DFT results

AlMg$_5$Li$_6$ (P3m1) / PET-MAD-S 1.6 (machine-learned potential) / bulk modulus: 29 GPa
GeSi$_5$ (I-4m2), (001) biaxial strain, ε = -1.5% / GGA-PBE / E$_{strained}$ − E$_{unstrained}$: 4.886 meV per atom / avg. in-plane stress (+ = tension): -2.518 GPa
MnScB$_2$ (P6$_3$/mmc) / GGA-PBE / net spin moment: 0.00 μB/atom
Ta$_2$O$_5$ (Pmmn), -1.5% uniaxial strain parallel to [001] / GGA-PBEsol / direction-averaged hole mass m$_h$ (harmonic mean): 2.037 m_0 / E$_{strained}$ − E$_{unstrained}$: 7.117 meV per atom / uniaxial stress σ (positive in tension): -10.89 GPa
GaIn$_2$P$_3$ (P3m1), (0001) biaxial strain, ε = +1% / WC / calculated bandgap: 0.30 eV
wurtzite GaN (P63mc), +0.5% biaxial strain in the (0001) plane / WC / calculated bandgap: 1.85 eV [measured: unstrained GaN (hexagonal, P63mc): band gap 3.4 eV]
Al$_3$As$_2$Sb (P3m1), (10-10) biaxial strain, ε = +1% / r²SCAN (remark: without LO-TO splitting) / highest optical phonon frequency at Γ: 367 1/cm
SiSe$_2$ (P6$_2$22) / r²SCAN / enthalpy of formation: -0.23 eV atom⁻¹ [measured: SiSe2 (phase not stated): formation enthalpy -177.6 kJ/mol, or -0.6136 eV/atom (single crystal, 298.15 K, fluorine combustion calorimetry)]
Pb3Nb2SnO9 (Cm) / GGA-PBEsol / enthalpy of formation: -1.94 eV atom⁻¹
Ni$_3$Pd$_3$GeSi$_2$ (P-6), (0001) biaxial strain, ε = +0.8% / PET-OMat-S (machine-learned potential) / E$_{strained}$ − E$_{unstrained}$: 0.817 meV per atom / avg. in-plane stress (+ = tension): 1.216 GPa
ZrSn2S6, sheet / HSE03 / calculated direct gap E$_g$,dir: 2.048 eV
ordered Sn$_{0.25}$Ge$_{0.75}$Se (C2/m) / B3LYP / calculated bandgap: 0.21 eV
LaPtSn (F-43m), on the lattice of ThPtSn / r²SCAN / near-Fermi-level density of states (DOS, window half-width ≈ 0.2 eV): 1.840 states/eV per atom / ⟨v$_F$⟩: 1.777 10⁵ m/s
BiSbSe$_2$Te (R3m) / optB88-vdW / direction-averaged hole mass m$_h$ (harmonic mean): 0.187 m_0
ordered W$_{0.25}$Mo$_{0.75}$S$_2$ (Imm2) / r2SCAN+rVV10 (remark: doubtful: it includes the strain energy of another functional's geometry) / enthalpy of formation: -1.03 eV atom⁻¹
Ge$_2$SbAuTe$_5$ (P3m1) / PET-OMat-S (machine-learned potential) / V/N: 28.1 Å^3/atom